Calculated properties

compound	case	theory	remark	result
Ni(CH2CHCH)* → Ni* + CH2CHCH* on the Ni(111) surface	-	rev-vdW-DF2	this method missed its lab check	barrier height from the adsorbed reactant to the transition state 0.32 eV
bare Ru(0001)	(cyclopentadienyl)tris(dimethylamido)hafnium adsorbed on a full inhibitor layer of methanesulfonic acid (bound by MeSO3H → CH3SO3* + ½ H2; 5.7 per nm²), less one molecule per cell,, 1.57 nm² cell, gas at 10 Pa	transition-state theory on r2SCAN+rVV10	not checked against measurements; with estimated vibrations	log10 θ_mol,eq (fractional, non-reactive) at 250 °C -9.2
the aqueous cleavage of the Si-O bond of Si(OH)3-OAs(OH)2 (a cluster model of arsenic-doped oxide) by water	3 further explicit waters, in pure water, associative path	PBE0-D3(BJ)/SMD//B3LYP-D4	this method missed its lab check; in ωB97M-V/SMD it lies below a neighboring minimum, so is no barrier from that side	relative Gibbs energy of TS2 (hydrogen transfer, 25 °C, separated reactants as zero) 67.4 kJ mol⁻¹
zinc-blende boron arsenide	Ta atom occupying a B lattice site	DD-RSH-CAM	spin-orbit coupling matters here, and is left out; less sure for a partly filled d or f shell	donor level (+/0) above E_v 0.73 eV; donor level (+/0) below E_c 1.06 eV; acceptor level (0/-) above E_v 1.24 eV; acceptor level (0/-) below E_c 0.56 eV
reaction RhCl3* + Si* → RhCl2* + SiCl* on Si-terminated MnP-type RhSi(011) (axes b < a < c)	-	r2SCAN+rVV10//rev-vdW-DF2	the same calculation in rev-vdW-DF2 missed its lab check; the saddle has no imaginary mode on a rigid slab; the barrier may be too low, as DFT didn't follow the whole path	activation energy relative to the separately adsorbed reactants 0.28 eV
gas-phase oxygen atom transfer reaction Pt(CH3)2 + N2O → PtO(CH3)2 + N2	-	CCSD(T)//ωB97X-D3(BJ)	the same calculation in ωB97M-V missed its lab check on activation energies; its basis overbinds saddles with such heavy atoms, so the barrier is probably too low	activation enthalpy ΔH‡ at 298 K for the singlet pathway from isolated reactants 88.1 kJ mol⁻¹
F on O's site in amorphous InGaZnO4 of low density (5.24 g/cm³)	charge +1, as a fluoride ion, with F bonded to Ga at 1.90 Å, Zn at 2.06 Å, In at 2.62 Å	r2SCAN	a learned potential made the glass	highest harmonic vibrational frequency of the defect atoms (host fixed) 429 cm⁻¹; atoms-in-molecules (AIM) charge on that fluorine atom -0.80 e
a shorted capacitor of wurtzite Al0.67Sc0.33N (0001) between Pt(111) electrodes	8 cation planes thick, ordered alloy with zigzag chains of the rarer cation, fcc Pt strained to fit the film, abrupt single-domain model, with Si in place of all the outermost cations at its top interface, polarized toward the top interface	r2SCAN+rVV10	not checked against measurements; an electrode reconstructed	P_z(film center)/P_z(bulk) 102 %
fragmentation of gaseous Al(OH)2 into Al(OH) and OH⁻ upon electron capture	-	ωB97M-V//ωB97X-D3(BJ)	not checked against measurements	reaction threshold energy from thermochemistry at 0 K 1.46 eV
gaseous i-C3F7OCH3	name: heptafluoroisopropyl methyl ether	PBE0-D3(BJ)//ωB97X-D3(BJ)	not checked against measurements	adiabatic electron affinity (optimised anion fragmented but still loosely held together) 0.69 eV; vertical detachment energy (VDE) of the anion as a loosely bound fragment complex 4.71 eV
pyrrole adsorbed on β-Si3N4(0001) with 6.0 F and 6.0 NH per nm²	coverage 0.67 per nm², intact	rev-vdW-DF2//r2SCAN+rVV10	not checked against measurements	energy of adsorption, negative when adsorption is favorable -0.39 eV
dissociation of adsorbed SiBrI2 into SiI2* and Br* on Si-terminated NbSi2(10-12)	-	harmonic transition-state theory on RPBE//rev-vdW-DF2	the surface itself rearranges	log10(k_rev/s⁻¹) at 300 °C, per site at unit coverages 6.4
non-crystalline In–Ga–Zn oxide with [In]:[Ga]:[Zn] = 1:3:2	Zn atom (bonded to 4 O; 3.57 Å from the defect) at an O vacancy holding one H (charge +1; as H on metal; the missing O was bonded to 2 Ga and 1 Zn; nearest metals Ga at 1.9 Å, Zn at 1.9 Å, Ga at 2.4 Å, Ga at 3.7 Å and Zn at 3.9 Å)	r2SCAN	not checked against measurements; a learned potential made the glass; without the cell's charged background, about 0.2 eV higher per unit of positive charge; with the core hole its sign may differ	initial-state contribution to the Zn 1s binding energy shift from the average over Zn atoms in the defect-free film 0.01 eV; defect-induced initial-state shift in the Zn 1s binding energy of the same atom 0.05 eV
gas-phase reaction CH3CN → CH2CN + H	-	a collision-limit estimate on ωB97M(2)//PBE0-D3(BJ) with Lindemann falloff	not checked against measurements	log10 of an upper bound on the rate constant in s⁻¹ at 300 °C, in 100 Pa of N2 -21.6
gaseous MoCp(NO)	name: (cyclopentadienyl)(nitrosyl)molybdenum	r2SCAN-D4//ωB97X-D3(BJ)	not checked against measurements; a ground state's spin is unsure	first vertical ionization energy 6.61 eV; adiabatic ionisation energy 6.40 eV; vertical EA 1.13 eV; electron affinity E(optimized neutral) − E(optimized anion) 1.35 eV
amorphous InGaO_x (In/Ga = 1/2)	O atom (bonded to 2 In and 2 Ga; 3.51 Å from the defect) at interstitial H (charge -1; as a hydroxyl; nearest metals In at 2.4 Å, In at 2.7 Å, In at 2.7 Å, In at 2.8 Å and In at 3.0 Å)	LAK on r2SCAN geometries	such values missed their lab check; a learned potential made the glass; it may ionize in a larger cell; metals trap two of the electrons, and in HSE06 such forms are almost never as stable as charge +1; includes a lasting rearrangement of the glass	¹⁷O quadrupole coupling C_Q (eQV_zz/h) 1.59 MHz